{"compound": "Mo2NbS3Se3", "space_group": "P3m1", "system": "+1% axial strain along [1-100] at fixed cross-section", "method": "rev-vdW-DF2", "DOS near E_F (about ±0.2 eV) [states/eV per atom]": 0.319, "elastic strain energy [meV per atom]": 0.980, "uniaxial stress (tension positive) [GPa]": 1.798}
{"compound": "MoReS8TaZr", "space_group": "Pmm2", "method": "TM", "DOS near E_F (about ±0.4 eV) [states/eV per atom]": 0.374}
{"compound": "FePd2Rh", "space_group": "P4/mmm", "system": "120° spin-spiral state", "method": "GGA-PBEsol", "DOS near E_F (about ±0.4 eV) [states/eV per atom]": 1.141, "largest local spin magnetic moment μ_spin [μ_B]": 3.107}
{"compound": "Br6Cd2Sr", "space_group": "C2/m", "method": "GGA-PBEsol", "hole conductivity effective mass (directional harmonic mean) [m_e]": 1.644}
{"compound": "RbFeF6", "space_group": "R-3m", "system": "spins 120° spiral", "method": "GGA-PBEsol", "remark": "doubtful", "calculated band gap E_g [eV]": 1.60}
{"compound": "AgCuSnTe3", "space_group": "P21/m", "system": "-0.8% axial strain in the [100] direction", "method": "HSE", "calculated band gap E_g [eV]": 0.00}
{"compound": "Co7Fe2Pt3", "space_group": "Cm", "method": "HSE12s", "DOS near E_F (about ±0.4 eV) [states/eV per atom]": 0.277, "DOS spin polarization near E_F [%]": -26.97, "largest local spin magnetic moment μ_spin [μ_B]": 3.577}
{"compound": "CuHfPb", "space_group": "P63/mmc", "method": "HSE", "E_f [eV/atom]": -0.05}
{"compound": "CuGa8MnRh6", "space_group": "I4/mmm", "method": "GGA-PBEsol", "DOS near E_F (about ±0.4 eV) [states/eV per atom]": 0.419, "DOS spin polarization near E_F [%]": -5.11, "largest local spin magnetic moment μ_spin [μ_B]": 2.321}
{"compound": "PdCrSe4", "space_group": "P2/m", "system": "spins alternating (001) planes", "method": "rev-vdW-DF2", "mean atomic volume [Å³ per atom]": 20.1}
{"compound": "Co", "space_group": "P4132", "system": "(001) in-plane biaxial strain of -2.4%", "observed": "unstrained Co (phase not stated): ordered moment 1.71 μB (for Co, net of 3d and 4s parts, neutron diffraction)", "method": "r²SCAN", "DOS near E_F (about ±0.4 eV) [states/eV per atom]": 0.874, "DOS spin polarization near E_F [%]": -71.46, "largest local spin magnetic moment μ_spin [μ_B]": 1.849}
{"compound": "CdPdSr2", "space_group": "P4/mmm", "method": "AM05", "remark": "doubtful", "mean Fermi velocity ⟨v_F⟩ [10⁵ m/s]": 5.308}